According to hybrid DFT (HSE06), an orthorhombic In<sub>4</sub>GaAs<sub>2</sub>Sb<sub>3</sub>(100) slab in Imm2, No. 44 (6.7 Å slab) has an electron affinity of 4.28 eV. According to DFT (LDA), the (110) surface of La2YCu3O6 in C2/m (3.6 Å film) has an electron affinity of 2.66 eV. According to HISS, a rhombohedral MgCd<sub>4</sub>S<sub>3</sub>Se<sub>2</sub>(11-20) slab in R3m, No. 160 (6.3 Å slab) has an electron affinity of 3.56 eV. According to DFT (r2SCAN), a rhombohedral InAl<sub>2</sub>BAs<sub>4</sub>(11-20) slab in R3m, No. 160 (3.9 Å slab) has an electron affinity of 3.62 eV. At the PBEsol+D3 level, an orthorhombic CuGa<sub>2</sub>AsSe<sub>2</sub>(010) slab in Cmc2<sub>1</sub>, No. 36 (10.3 Å slab) shows an electron affinity of 4.13 eV. At the DFT (r2SCAN) level, a tetragonal K<sub>5</sub>HBr<sub>4</sub>(001) slab in I4/mmm, No. 139 (16.0 Å slab) shows an electron affinity of 0.88 eV. At the DFT-PBEsol level, the (100) surface of In5AsSb4 in I-4 (5.1 Å film) shows an electron affinity of 4.14 eV. At the DFT-PBEsol level, the (100) surface of Ga2Al3P5 in C2 (8.6 Å film) shows an electron affinity of 4.68 eV. According to HSE06+D3, a sheet of PtSSe in C2/m (3 layers) has an electron affinity of 4.52 eV. At the hybrid DFT (HSE06) level, a monoclinic Li<sub>3</sub>Ba<sub>2</sub>NbN<sub>4</sub>(001) slab in C2/c, No. 15 (9.6 Å slab) shows an electron affinity of 1.11 eV. According to DFT (r2SCAN), the (010) surface of InGaAl2P2Sb2 in Cm (6.2 Å film) has an electron affinity of 4.38 eV. According to N12-SX, a tetragonal BaMgAsF(100) slab in P4/nmm, No. 129 (8.7 Å slab) has an electron affinity of 1.92 eV.